Calculated properties

rock salt GaN with Er on 25% of the cation sites, stress-free, one quasi-random Ga36Er12N48 cell
functional: r2SCAN+rVV10
mean Bader charge of Ga: 1.66 e
mean Bader charge of Er: 1.97 e
mean Bader charge of N: -1.73 e

wurtzite GaN with Sr on 8.33% of the cation sites and Ge on 8.33% of the cation sites, stress-free, one quasi-random Ga40Sr4Ge4N48 cell
functional: r2SCAN+rVV10
mean Bader charge of Ga: 1.65 e
mean Bader charge of Sr: 1.44 e
mean Bader charge of Ge: 2.04 e
mean Bader charge of N: -1.66 e

zinc-blende-type GaN alloyed with Ge, with cation-site fractions of 12.5% Ge and 4.17% compensating vacancies, stress-free, one quasi-random Ga40Ge6N48 cell
functional: r2SCAN+rVV10
mean Bader charge of Ga: 1.66 e
mean Bader charge of Ge: 2.07 e
mean Bader charge of N: -1.64 e

rock salt Al0.67Sc0.33N with Ga on 50% of the cation sites, stress-free, one quasi-random Ga24Sc16Al8N48 cell
functional: r2SCAN+rVV10
mean Bader charge of Ga: 1.71 e
mean Bader charge of Sc: 1.91 e
mean Bader charge of Al: 2.52 e
mean Bader charge of N: -1.91 e

wurtzite GaN co-doped with Zn (12.5% of cation sites) and Sn (12.5% of cation sites), stress-free, one quasi-random Ga36Zn6Sn6N48 cell
functional: r2SCAN+rVV10
mean Bader charge of Ga: 1.66 e
mean Bader charge of Sn: 2.03 e
mean Bader charge of Zn: 1.12 e
mean Bader charge of N: -1.64 e

layered hexagonal (held flat) Ga0.75Sc0.25N with Lu on 12.5% of the cation sites, stress-free, one quasi-random Ga30Sc12Lu6N48 cell
functional: r2SCAN+rVV10
mean Bader charge of Ga: 1.66 e
mean Bader charge of Lu: 1.95 e
mean Bader charge of Sc: 1.90 e
mean Bader charge of N: -1.75 e

wurtzite GaN alloyed with Sc at 41.7% of the cation sites, (0001) film at +2% biaxial strain, one quasi-random Ga28Sc20N48 cell
functional: r2SCAN+rVV10
mean Bader charge of Ga: 1.63 e
mean Bader charge of Sc: 1.90 e
mean Bader charge of N: -1.74 e

tetragonal (P42/nmc) ZrO2 with Ga on 6.25% of the cation sites and Ta on 6.25% of the cation sites, stress-free, one quasi-random Zr28Ga2Ta2O64 cell
functional: r2SCAN+rVV10
mean Bader charge of Ga: 2.00 e
mean Bader charge of Zr: 2.69 e
mean Bader charge of Ta: 3.04 e
mean Bader charge of O: -1.34 e

planar-constrained hexagonal h-GaN with 4.17% of the cations replaced by Ca and 2.08% by Ta, stress-free, one quasi-random Ga45Ca2TaN48 cell
functional: r2SCAN+rVV10
mean Bader charge of Ga: 1.70 e
mean Bader charge of Ca: 1.42 e
mean Bader charge of Ta: 2.56 e
mean Bader charge of N: -1.70 e

layered hexagonal (held flat) GaN with Zn on 12.5% of the cation sites and Ti on 12.5% of the cation sites, stress-free, one quasi-random Ga36Zn6Ti6N48 cell
functional: r2SCAN+rVV10
mean Bader charge of Ga: 1.70 e
mean Bader charge of Ti: 2.06 e
mean Bader charge of Zn: 1.15 e
mean Bader charge of N: -1.68 e

layered hexagonal (held flat) GaN with Sc on 50% of the cation sites, with the dopants filling whole columns along c, stress-free, Ga24Sc24N48 cell
functional: r2SCAN+rVV10
mean Bader charge of Ga: 1.65 e
mean Bader charge of Sc: 1.90 e
mean Bader charge of N: -1.78 e

zinc blende GaN with O on 12.5% of the anion sites and compensating vacancies on 4.17% of the cation sites, stress-free, Ga46N42O6 cell
functional: r2SCAN+rVV10
mean Bader charge of Ga: 1.68 e
mean Bader charge of N: -1.65 e
mean Bader charge of O: -1.32 e